a bilayer of GaSe-type GaInS2 (S-In-Ga-S from the bottom) on SnS2 in AbC BccB stacking (sites lettered from the bottom, anions in capitals, strained to a common lattice) was studied in rev-vdW-DF2 (remark: not checked against measurements), where its energy relative to AbC AbbA stacking equals 1.55 meV per unit cell, its interlayer spacing between the facing atomic planes equals 3.001 Å, its electrostatic potential step (vacuum above minus below) equals 394.0 mV, its interlayer shear mode of rigid layers equals 16.5 cm-1 and its interlayer breathing mode of rigid layers equals 31.1 cm-1.